Simulation summary

We ran MACE-MPA-0 (machine-learned potential) on a Zn_Al center (site 1 of 3) in LiCu3Al4O8 [C2, no. 5] (1/8 substitution) and found that its substitution energy is 3.6 eV. We ran PBEsol on a S_N center (site 2 of 4) in Sc5AlN6 [P2/m, no. 10] (1/12 substitution) and found that its substitution energy is 1.6 eV. When a Hg_In center in InN (indium mononitride) (1/18 substitution) is calculated with r2SCAN, the substitution energy is 3.8 eV. When a S_N center in Sr2NCl (strontium nitride chloride) [R-3m, no. 166] (1/7 substitution) is calculated with PBE, the substitution energy is -1.5 eV.